{"compound": "cubic SrTiO3", "lab value": "electronic permittivity = 5.2 (perovskite)", "method": "GGA-PBE", "mean high-frequency relative permittivity": 6.336}